Relaxed structures from a DFT study of interstitial O near the interface of amorphous Al2O3 on amorphous In3GaZn2O8

They can include metastable forms and reference structures, such as a clean host or a free molecule. Learned potentials proposed many of the starting structures, and made any amorphous part.

A periodic cell (Al52Ga10In30O159Zn20, charge +2), relaxed in HSE06:
271
Lattice="11 0 0 0 11 0 0 0 26.1985" pbc="T T T"
O 7.537 9.426 0.233
O 0.322 10.06 0.212
In 8.263 3.507 0.341
In 2.587 3.613 0.646
O 5.527 7.128 0.65
Zn 3.62 0.21 0.717
Zn 6.899 0.196 0.711
Ga 5.703 5.218 1.041
In 9.403 9.189 1.032
O 5.972 3.157 1.111
O 9.178 5.137 1.138
In 3.472 7.406 1.147
In 10.913 6.222 1.205
O 1.33 7.752 1.169
O 3.809 5.165 1.406
Zn 0.051 2.142 1.572
O 9.196 2.282 1.7
O 3.354 1.863 1.819
O 3.272 9.579 1.774
Zn 1.322 9.733 2.001
O 9.434 7.533 2.337
O 5.878 0.064 2.367
O 1.347 3.357 2.455
O 8.872 10.536 2.553
O 0.847 0.638 2.695
In 5.328 2.043 2.698
O 6.483 5.596 2.745
Zn 8.386 5.796 2.756
O 3.948 7.119 3.269
Ga 2.295 1.693 3.416
Zn 3.935 5.023 3.405
Zn 8.856 2.694 3.505
O 0.532 6.362 3.534
In 4.137 9.511 3.644
O 0.203 9.316 3.682
Ga 10.277 10.966 3.658
O 7.132 1.96 3.935
Ga 10.194 7.642 4.035
In 7.207 10.635 4.001
O 4.586 3.38 4.073
O 9.486 4.454 4.142
In 0.629 4.302 4.151
O 3.541 0.452 4.277
Zn 2.273 7.023 4.335
O 5.997 8.958 4.264
In 6.077 6.883 4.439
O 10.003 1.468 4.672
O 8.394 7.046 4.848
O 2.479 5.172 4.92
O 1.699 2.549 5.006
O 2.814 8.697 5.214
O 8.838 10.113 5.367
In 6.152 2.938 5.514
Zn 1.041 9.39 5.482
O 6.562 5.024 5.589
O 10.736 7.918 5.861
O 6.501 0.539 6.017
Zn 4.337 0.578 6.03
In 8.606 5.066 5.956
In 8.751 1.071 6.261
O 5.012 6.965 6.271
In 2.893 3.865 6.436
Zn 1.096 1.494 6.534
O 4.465 2.443 6.625
O 10.789 4.04 6.56
In 8.74 8.358 6.614
O 7.978 3.047 6.677
O 0.834 10.66 6.881
In 3.818 8.342 7.118
O 10.591 2.789 7.175
O 0.735 4.77 7.347
Zn 5.68 5.495 7.308
Zn 0.245 6.704 7.334
O 9.259 6.337 7.511
O 4.331 10.349 7.549
O 2.104 2.499 7.896
O 1.709 7.904 7.894
O 7.192 8.761 7.877
In 6.462 10.776 8.022
O 4.042 4.676 8.134
O 8.47 0.685 8.27
Ga 0.853 9.591 8.351
In 4.051 2.469 8.747
In 7.78 2.83 8.817
O 6.776 4.866 8.835
O 6.014 1.714 8.937
O 10.123 9.194 8.882
In 0.433 3.153 9.21
Zn 8.601 5.595 9.234
O 4.376 8.053 9.174
O 9.43 3.855 9.687
O 0.036 1.185 9.838
Zn 2.226 7.592 9.848
In 6.564 8.1 9.775
O 1.866 9.684 9.882
In 4.031 10.051 9.922
In 9.33 0.101 10.114
O 3.472 1.004 10.08
In 4.721 5.232 10.072
O 6.169 10.133 10.106
O 1.895 3.866 10.426
O 8.477 7.197 10.369
Ga 10.102 8.095 10.415
Zn 1.642 0.533 10.618
O 0.471 6.921 10.586
O 4.641 3.28 10.731
O 8.039 1.665 10.838
Zn 5.986 1.623 10.938
O 3.168 6.405 11.056
O 5.966 6.533 11.082
O 9.835 9.576 11.549
Ga 3.028 2.906 11.643
In 1.397 5.402 11.877
In 9.102 2.994 11.994
O 3.774 9.538 12.048
Zn 7.812 6.495 12.164
O 2.057 1.459 12.257
In 4.498 7.478 12.331
O 10.821 3.985 12.38
O 7.884 4.614 12.595
O 5.397 1.215 12.698
O 6.246 8.512 12.757
O 2.943 4.25 12.87
Zn 5.542 10.319 12.881
O 10.037 1.405 13.271
Ga 9.926 9.032 13.334
O 8.716 7.631 13.498
Ga 0.849 1.478 13.604
O 0.63 8.426 13.742
In 2.48 9.448 13.678
O 0.818 5.729 13.949
O 3.408 7.524 14.028
Al 10.934 4.251 14.112
Ga 5.93 2.066 14.211
O 5.69 3.901 14.277
Al 7.515 4.272 14.293
O 7.753 2.451 14.361
Zn 3.865 4.514 14.442
O 1.406 0.006 14.55
In 7.142 8.497 14.637
O 0.94 2.94 14.712
O 6.375 10.452 14.705
Al 0.735 7.119 14.946
O 9.446 9.979 14.857
O 9.417 4.541 14.964
In 9.147 1.11 15.209
O 7.278 5.752 15.363
O 3.063 9.391 15.734
O 5.28 1.596 15.924
Al 8.982 5.983 15.945
O 10.199 7.285 15.861
Al 3.636 7.642 15.884
O 4.062 5.796 15.962
O 5.624 7.705 15.982
O 1.911 6.87 16.2
Al 6.16 0.079 16.313
O 3.028 3.554 16.273
Al 9.776 8.992 16.334
Al 1.839 10.559 16.274
Al 5.781 5.888 16.433
Al 1.222 2.677 16.472
O 8.084 8.516 16.642
O 10.387 2.109 16.651
Al 2.379 5.208 16.732
O 7.837 0.451 16.785
O 2.046 1.185 16.881
Al 4.567 2.9 16.948
O 0.307 9.749 16.936
O 0.66 4.327 17.055
O 5.765 4.206 17.232
Al 9.795 3.595 17.437
O 5.503 9.872 17.417
O 8.908 5.173 17.511
Al 6.548 8.305 17.515
O 8.061 2.914 17.855
O 3.834 7.778 17.878
O 6.646 6.435 17.988
Al 7.291 4.489 18.127
O 2.595 10.302 18.211
Al 4.081 9.432 18.349
Al 7.929 1.258 18.35
O 4.219 2.064 18.436
O 2.542 5.326 18.48
Al 2.557 1.177 18.703
Al 0.841 9.646 18.674
O 1.436 2.596 18.852
Al 2.705 6.987 18.975
Al 1.106 4.391 19.117
O 6.48 0.641 19.165
O 10.21 3.519 19.218
O 1.332 8.034 19.182
O 6.823 8.575 19.266
O 10.151 9.108 19.255
O 9.339 0.909 19.364
O 0.037 5.778 19.475
O 0.78 0.22 19.581
Al 10.898 1.874 19.569
Al 7.225 6.848 19.713
Al 5.084 1.59 19.944
O 7.516 4.788 19.885
Al 10.67 7.468 19.929
Al 9.443 5.07 20.01
O 8.931 6.841 20.083
O 4.529 9.405 20.143
Al 9.485 10.373 20.244
Al 6.378 10.042 20.286
O 3.376 0.922 20.378
O 3.428 6.81 20.568
O 5.91 2.899 20.938
O 1.818 4.346 20.941
O 5.936 6.44 20.891
O 7.977 10.229 21.062
O 0.43 1.917 21.305
Al 6.138 4.691 21.321
Al 4.816 7.809 21.302
O 5.59 0.429 21.387
Al 0.942 0.201 21.467
Al 3.795 10.535 21.454
O 0.17 7.45 21.642
O 2.092 9.857 21.564
O 9.852 4.633 21.682
Al 2.94 5.525 21.665
O 10.407 10.396 21.727
O 6.14 8.841 21.979
Al 1.362 3.112 22.114
O 4.358 4.598 22.22
Al 6.486 1.769 22.253
Al 1.713 8.168 22.395
Al 0.127 5.769 22.555
O 3.613 8.259 22.607
Al 7.564 9.562 22.631
O 8.156 2.269 22.716
O 7.189 4.847 22.835
O 1.891 6.32 22.839
O 2.762 2.395 22.994
Al 8.816 4.057 23.002
O 3.991 10.91 23.261
O 0.998 0.426 23.422
O 0.681 4.055 23.398
Al 10.431 9.957 23.403
Al 4.127 3.397 23.5
O 8.967 8.867 23.457
O 7.065 0.035 23.606
O 5.581 2.393 23.67
O 9.856 5.91 23.803
Al 2.651 0.832 23.853
O 0.746 8.821 23.879
O 4.995 6.415 24.126
Al 8.42 1.317 24.217
Al 6.539 5.736 24.239
Al 4.11 7.867 24.229
Al 5.406 10.746 24.303
Al 9.223 7.372 24.417
O 9.805 0.257 24.548
O 9.344 3.405 24.637
O 5.348 9.064 24.829
O 7.54 7.083 24.865
Al 0.068 3.787 24.999
Al 0.527 0.547 25.284
O 3.985 3.348 25.282
O 2.802 8.007 25.384
O 2.343 0.495 25.513
O 7.448 1.753 25.641
Al 5.666 2.55 25.564
O 6.575 4.588 25.581
Al 1.04 8.446 25.629
O 5.18 0.716 25.779
O 0.475 2.241 25.839
O 10.259 7.749 25.814
Al 6.499 8.159 25.831
O 0.925 4.812 26.171

A periodic cell (Al52Ga10In30O159Zn20, charge +1, net moment 1 μB), relaxed in HSE06:
271
Lattice="11 0 0 0 11 0 0 0 26.1985" pbc="T T T"
O 7.547 9.445 0.225
O 0.309 10.062 0.205
In 8.236 3.51 0.361
O 5.518 7.146 0.621
Zn 3.621 0.235 0.73
Zn 6.919 0.216 0.729
In 2.587 3.639 0.682
Ga 5.707 5.246 1.048
O 5.986 3.172 1.121
O 9.166 5.163 1.06
In 3.466 7.426 1.139
In 9.396 9.168 1.058
In 10.922 6.217 1.244
O 1.323 7.763 1.156
O 3.822 5.183 1.412
Zn 0.048 2.173 1.592
O 9.186 2.261 1.678
O 3.36 1.893 1.829
O 3.278 9.6 1.762
Zn 1.331 9.734 1.996
O 9.431 7.512 2.348
O 5.897 0.073 2.373
O 1.324 3.384 2.473
O 8.871 10.518 2.576
O 0.864 0.639 2.672
In 5.338 2.049 2.718
O 6.495 5.641 2.743
Zn 8.413 5.725 2.75
O 3.929 7.173 3.228
Ga 2.304 1.683 3.42
Zn 3.997 5.077 3.426
Zn 8.856 2.676 3.497
O 0.532 6.367 3.52
In 4.171 9.482 3.632
Ga 10.297 10.976 3.64
O 0.206 9.318 3.675
O 7.138 1.951 3.939
O 9.426 4.463 4.044
O 4.667 3.43 4.076
Ga 10.19 7.639 4.06
In 7.221 10.667 4.06
In 0.622 4.316 4.214
O 3.571 0.44 4.253
Zn 2.275 7.03 4.313
O 6.041 8.956 4.255
In 6.221 6.897 4.498
O 10.009 1.474 4.633
O 2.539 5.191 4.889
O 8.45 7.08 4.903
O 1.751 2.529 5.002
O 2.853 8.687 5.213
O 8.858 10.13 5.442
In 6.204 2.947 5.534
Zn 1.079 9.382 5.459
O 6.684 5.033 5.63
O 10.788 7.92 5.873
O 6.469 0.539 6.018
Zn 4.35 0.597 6.016
In 8.759 5.036 5.989
In 8.876 1.063 6.342
O 10.867 4.338 6.279
O 5.058 6.96 6.269
In 2.89 3.902 6.428
Zn 1.12 1.488 6.512
O 4.476 2.472 6.612
O 8.022 3.02 6.701
In 8.803 8.377 6.7
O 0.951 10.629 6.872
In 3.851 8.335 7.113
O 0.757 4.814 7.309
Zn 5.726 5.486 7.305
Zn 0.294 6.705 7.345
O 10.469 2.163 7.388
O 9.286 6.386 7.566
O 4.319 10.355 7.557
O 2.107 2.535 7.869
O 1.771 7.899 7.909
O 7.178 8.75 7.9
In 6.442 10.769 8.016
O 4.064 4.698 8.131
O 8.401 0.602 8.33
Ga 0.896 9.564 8.33
In 4.048 2.494 8.726
In 7.78 2.814 8.818
O 10.154 9.165 8.836
O 5.996 1.723 8.938
O 6.773 4.857 8.869
In 0.418 3.199 9.082
Zn 8.588 5.614 9.232
O 4.379 8.066 9.192
O 9.429 3.875 9.672
Zn 2.259 7.588 9.848
In 6.558 8.127 9.803
O 1.852 9.706 9.894
In 4.007 10.083 9.91
O 10.977 1.278 9.957
In 9.313 0.12 10.14
O 3.431 1.04 10.066
In 4.754 5.238 10.066
O 6.135 10.154 10.134
O 1.853 3.859 10.402
O 8.48 7.212 10.386
Ga 10.114 8.097 10.386
Zn 1.602 0.563 10.603
O 0.492 6.942 10.599
O 4.628 3.291 10.73
O 8.016 1.698 10.848
Zn 5.97 1.656 10.938
O 3.184 6.394 11.063
O 5.977 6.543 11.104
O 9.831 9.575 11.533
Ga 2.997 2.9 11.603
In 9.151 3.031 11.913
In 1.399 5.398 11.859
O 3.763 9.551 12.048
Zn 7.82 6.488 12.163
O 2.061 1.446 12.267
In 4.492 7.495 12.326
O 10.829 4.017 12.393
O 7.907 4.609 12.599
O 5.393 1.23 12.702
O 6.239 8.534 12.756
O 2.918 4.227 12.86
Zn 5.539 10.338 12.858
O 10.028 1.434 13.271
Ga 9.92 9.031 13.32
O 8.708 7.635 13.503
Ga 0.842 1.489 13.598
O 0.623 8.437 13.747
In 2.472 9.468 13.673
O 0.835 5.735 13.962
O 3.403 7.541 14.027
Al 10.94 4.263 14.122
Ga 5.919 2.076 14.217
O 5.684 3.915 14.266
Al 7.519 4.267 14.291
O 7.731 2.458 14.42
Zn 3.855 4.518 14.416
O 1.389 0.015 14.556
In 7.134 8.515 14.63
O 0.936 2.943 14.718
O 6.367 10.466 14.704
O 9.437 9.985 14.845
Al 0.736 7.128 14.947
O 9.426 4.546 14.983
In 9.144 1.12 15.203
O 7.277 5.749 15.364
O 3.054 9.401 15.737
O 5.266 1.601 15.932
O 4.054 5.8 15.948
Al 8.978 5.992 15.948
O 10.197 7.293 15.862
Al 3.63 7.651 15.878
O 5.619 7.708 15.977
O 1.908 6.883 16.208
Al 6.156 0.089 16.314
O 3.019 3.558 16.28
Al 9.769 9.001 16.323
Al 1.828 10.567 16.274
Al 5.774 5.889 16.422
Al 1.219 2.683 16.475
O 8.079 8.52 16.638
O 10.384 2.112 16.657
Al 2.377 5.215 16.727
O 7.836 0.451 16.788
O 2.039 1.19 16.89
O 0.296 9.758 16.939
Al 4.556 2.904 16.956
O 0.656 4.334 17.058
O 5.754 4.211 17.232
Al 9.788 3.603 17.427
O 5.497 9.877 17.414
O 8.901 5.183 17.517
Al 6.54 8.307 17.51
O 8.054 2.921 17.851
O 3.831 7.783 17.878
O 6.637 6.438 17.982
Al 7.282 4.495 18.123
O 2.587 10.306 18.217
Al 7.923 1.265 18.35
Al 4.075 9.438 18.348
O 4.21 2.072 18.448
O 2.539 5.334 18.478
Al 2.548 1.183 18.713
Al 0.835 9.656 18.678
O 1.432 2.607 18.857
Al 2.699 6.995 18.975
Al 1.098 4.401 19.111
O 6.473 0.648 19.162
O 10.203 3.528 19.21
O 1.325 8.041 19.182
O 6.814 8.578 19.261
O 10.147 9.12 19.265
O 9.332 0.921 19.366
O 0.03 5.79 19.465
O 0.774 0.233 19.583
Al 10.891 1.886 19.57
Al 7.213 6.85 19.71
O 7.506 4.793 19.881
Al 10.661 7.476 19.926
Al 5.078 1.595 19.955
Al 9.435 5.079 19.994
O 8.921 6.849 20.071
O 4.519 9.408 20.141
Al 6.369 10.044 20.285
Al 9.478 10.387 20.25
O 3.362 0.928 20.387
O 3.417 6.818 20.571
O 1.803 4.361 20.946
O 5.923 6.44 20.886
O 5.905 2.896 20.953
O 7.968 10.239 21.058
O 0.421 1.931 21.307
Al 6.129 4.689 21.326
Al 4.811 7.814 21.306
O 5.576 0.427 21.381
Al 0.935 0.215 21.476
Al 3.786 10.536 21.461
O 0.154 7.457 21.641
O 2.077 9.863 21.56
O 9.852 4.648 21.665
Al 2.93 5.535 21.671
O 10.398 10.413 21.734
O 6.14 8.846 21.971
Al 1.347 3.128 22.122
O 4.345 4.602 22.221
Al 6.49 1.75 22.276
Al 1.699 8.183 22.397
Al 0.113 5.778 22.551
O 3.604 8.284 22.6
Al 7.549 9.592 22.637
O 8.153 2.307 22.697
O 7.179 4.871 22.834
O 1.876 6.334 22.84
O 2.747 2.415 23.004
Al 8.816 4.104 23.001
O 3.982 10.929 23.265
O 0.999 0.437 23.422
O 0.658 4.071 23.405
Al 10.414 9.977 23.412
Al 4.119 3.408 23.51
O 8.95 8.885 23.464
O 7.045 0.085 23.574
O 5.569 2.404 23.675
O 9.807 5.901 23.783
Al 2.645 0.851 23.863
O 0.727 8.832 23.874
O 4.983 6.443 24.088
Al 8.477 1.431 24.228
Al 6.52 5.756 24.238
Al 4.108 7.898 24.224
Al 5.406 10.784 24.309
Al 9.208 7.379 24.419
O 9.804 0.291 24.542
O 9.336 3.365 24.621
O 5.353 9.092 24.817
O 7.524 7.1 24.859
Al 0.061 3.785 25.014
Al 0.523 0.554 25.299
O 3.973 3.361 25.292
O 2.793 8.028 25.37
O 2.338 0.508 25.521
O 7.439 1.772 25.632
Al 5.658 2.57 25.572
O 6.552 4.602 25.573
Al 1.024 8.451 25.627
O 5.176 0.738 25.789
O 0.467 2.247 25.847
O 10.251 7.747 25.808
Al 6.499 8.187 25.827
O 0.922 4.821 26.173

A periodic cell (Al52Ga10In30O159Zn20), relaxed in HSE06:
271
Lattice="11 0 0 0 11 0 0 0 26.1985" pbc="T T T"
O 7.547 9.444 0.235
O 0.33 10.047 0.205
In 8.24 3.51 0.374
In 2.575 3.716 0.632
O 5.518 7.167 0.61
Zn 6.946 0.21 0.78
Zn 3.601 0.295 0.766
O 9.238 5.149 1.017
Ga 5.726 5.277 1.04
O 5.99 3.178 1.106
In 3.464 7.442 1.126
O 1.315 7.703 1.149
In 9.387 9.082 1.081
O 3.849 5.2 1.407
In 0.082 6.015 1.367
Zn 0.049 2.321 1.59
O 9.174 2.248 1.696
O 3.264 9.637 1.771
O 3.283 1.988 1.896
Zn 1.321 9.704 1.97
O 1.051 3.894 2.214
O 5.868 0.099 2.395
O 9.47 7.462 2.388
O 0.862 0.738 2.597
O 8.855 10.482 2.573
In 5.367 2.084 2.719
O 6.532 5.659 2.726
Zn 8.456 5.717 2.706
O 3.933 7.203 3.196
Zn 4.06 5.089 3.423
Ga 10.31 0.04 3.537
Ga 2.355 1.525 3.483
Zn 8.867 2.697 3.528
O 0.573 6.437 3.598
In 4.215 9.428 3.624
O 0.223 9.384 3.654
O 7.161 1.939 3.943
O 9.429 4.49 4.032
O 4.74 3.448 4.08
Ga 10.2 7.666 4.101
In 7.227 10.705 4.145
In 0.662 4.354 4.204
O 6.103 8.938 4.204
O 3.523 0.338 4.307
Zn 2.32 7.037 4.343
In 6.317 6.897 4.532
O 10.029 1.469 4.603
O 1.739 2.553 4.885
O 2.619 5.191 4.86
O 8.48 7.114 4.966
O 2.903 8.67 5.237
Zn 1.134 9.414 5.418
In 6.234 2.897 5.569
O 6.723 5.018 5.643
O 8.805 10.182 5.566
O 10.804 8.002 5.897
O 6.306 0.513 5.992
In 8.796 5.03 6.008
Zn 4.283 0.601 6.073
O 10.923 4.552 6.179
O 5.111 6.984 6.28
In 9.111 1.086 6.46
Zn 1.104 1.55 6.49
In 2.9 3.966 6.454
O 4.462 2.504 6.598
O 8.052 2.987 6.71
In 8.822 8.412 6.775
O 1.096 10.64 6.843
In 3.875 8.326 7.15
O 0.818 4.861 7.274
Zn 5.755 5.488 7.305
Zn 0.308 6.733 7.336
O 10.565 2.018 7.502
O 9.307 6.404 7.594
O 4.28 10.356 7.63
O 2.151 2.563 7.831
O 1.807 7.899 7.923
O 7.16 8.75 7.957
In 6.425 10.771 7.995
O 4.082 4.741 8.14
Ga 0.932 9.571 8.286
O 8.348 0.565 8.37
In 4.044 2.514 8.725
In 7.779 2.796 8.819
O 10.183 9.162 8.803
O 5.973 1.725 8.922
O 6.777 4.851 8.879
In 0.384 3.093 9.04
Zn 8.589 5.612 9.236
O 4.369 8.081 9.247
O 9.412 3.874 9.681
Zn 2.279 7.582 9.857
In 6.552 8.17 9.875
O 1.821 9.742 9.891
In 3.971 10.137 9.911
O 3.347 1.101 10.098
In 4.793 5.232 10.076
In 9.286 0.122 10.154
O 6.092 10.196 10.169
O 10.862 1.39 10.339
O 1.822 3.785 10.381
O 8.492 7.214 10.393
Ga 10.133 8.09 10.361
O 0.515 6.946 10.61
Zn 1.523 0.542 10.676
O 4.642 3.289 10.726
Zn 5.976 1.677 10.943
O 7.976 1.699 10.863
O 3.196 6.362 11.069
O 5.998 6.535 11.137
O 9.822 9.552 11.523
Ga 2.993 2.817 11.562
In 9.245 2.985 11.83
In 1.416 5.343 11.832
O 3.732 9.552 12.043
Zn 7.859 6.419 12.149
O 2.096 1.38 12.339
In 4.483 7.504 12.312
O 10.844 4.029 12.417
O 7.96 4.553 12.603
O 5.366 1.241 12.707
O 6.225 8.567 12.727
O 2.913 4.156 12.831
Zn 5.522 10.356 12.83
O 10.023 1.444 13.316
Ga 9.91 9 13.305
O 8.69 7.608 13.497
Ga 0.838 1.475 13.623
O 0.613 8.415 13.742
In 2.454 9.47 13.67
O 0.877 5.704 13.988
O 3.399 7.545 14.019
Al 10.952 4.249 14.142
Ga 5.904 2.071 14.224
O 5.685 3.913 14.252
Al 7.534 4.232 14.284
Zn 3.848 4.498 14.374
O 7.706 2.438 14.489
In 7.124 8.517 14.603
O 1.344 10.982 14.58
O 0.938 2.925 14.746
O 6.356 10.462 14.699
O 9.417 9.956 14.831
Al 0.74 7.11 14.944
O 9.446 4.518 15.027
In 9.141 1.103 15.215
O 7.282 5.716 15.362
O 3.051 9.393 15.737
O 5.249 1.586 15.94
O 4.045 5.781 15.916
O 10.197 7.273 15.859
Al 3.628 7.643 15.862
Al 8.972 5.98 15.957
O 5.615 7.69 15.954
O 1.909 6.885 16.214
Al 6.15 0.079 16.309
O 3.009 3.542 16.292
Al 9.76 8.979 16.307
Al 1.816 10.545 16.278
Al 5.766 5.865 16.395
Al 1.22 2.665 16.502
O 8.073 8.489 16.626
O 10.384 2.086 16.684
Al 2.377 5.207 16.707
O 7.831 0.423 16.797
O 2.046 1.165 16.891
O 0.28 9.738 16.942
Al 4.54 2.885 16.961
O 0.648 4.329 17.059
O 5.735 4.196 17.227
Al 9.777 3.595 17.404
O 5.491 9.86 17.403
O 8.891 5.177 17.535
Al 6.53 8.288 17.493
O 8.04 2.908 17.84
O 3.835 7.769 17.868
O 6.618 6.423 17.966
Al 7.263 4.48 18.113
O 2.58 10.283 18.223
Al 7.912 1.253 18.349
Al 4.072 9.422 18.341
O 4.2 2.055 18.458
O 2.537 5.325 18.459
Al 2.538 1.16 18.715
Al 0.823 9.642 18.678
O 1.422 2.593 18.828
Al 2.692 6.984 18.956
Al 1.09 4.394 19.081
O 6.462 0.636 19.164
O 10.194 3.517 19.193
O 1.314 8.025 19.17
O 6.799 8.564 19.248
O 10.14 9.116 19.276
O 9.321 0.912 19.369
Al 10.88 1.875 19.549
O 0.026 5.781 19.454
O 0.768 0.224 19.572
Al 7.194 6.835 19.694
O 7.482 4.779 19.87
Al 10.647 7.465 19.914
Al 5.067 1.579 19.965
Al 9.419 5.069 19.954
O 8.907 6.838 20.035
O 4.509 9.397 20.137
Al 6.358 10.027 20.282
Al 9.469 10.382 20.259
O 3.342 0.917 20.398
O 3.411 6.811 20.555
O 1.817 4.341 20.907
O 5.912 6.428 20.877
O 5.896 2.874 20.963
O 7.955 10.233 21.056
O 0.423 1.92 21.286
Al 6.118 4.673 21.319
Al 4.801 7.803 21.297
O 5.557 0.407 21.379
Al 0.931 0.207 21.472
Al 3.775 10.52 21.469
O 9.815 4.657 21.631
Al 2.921 5.525 21.647
O 0.13 7.453 21.628
O 2.064 9.848 21.553
O 10.389 10.421 21.741
O 6.136 8.831 21.96
Al 1.354 3.119 22.087
O 4.337 4.598 22.21
Al 6.489 1.718 22.289
Al 1.68 8.172 22.391
Al 0.085 5.772 22.521
O 3.595 8.278 22.592
Al 7.533 9.594 22.64
O 8.148 2.305 22.685
O 7.159 4.867 22.83
O 1.858 6.321 22.807
O 2.739 2.426 23.008
Al 8.802 4.114 22.98
O 0.612 4.059 23.33
O 3.965 10.931 23.277
O 0.999 0.427 23.43
Al 10.413 9.985 23.425
Al 4.122 3.41 23.506
O 8.943 8.896 23.459
O 7.016 0.091 23.559
O 5.565 2.395 23.677
O 9.779 5.895 23.757
Al 2.634 0.865 23.874
O 0.716 8.813 23.864
O 4.969 6.439 24.088
Al 8.513 1.485 24.239
Al 6.515 5.767 24.233
Al 4.099 7.901 24.221
Al 5.392 10.796 24.324
Al 9.205 7.381 24.413
O 9.806 0.307 24.552
O 9.324 3.357 24.596
O 7.512 7.119 24.836
O 5.346 9.098 24.807
Al 0.057 3.812 24.959
Al 0.517 0.57 25.332
O 3.988 3.372 25.288
O 2.783 8.038 25.364
O 2.334 0.575 25.543
O 7.441 1.774 25.632
Al 5.662 2.557 25.574
O 6.579 4.632 25.583
Al 0.989 8.404 25.626
O 5.166 0.744 25.811
O 0.441 2.287 25.834
O 10.228 7.76 25.794
Al 6.498 8.204 25.816
O 1.002 4.91 25.963
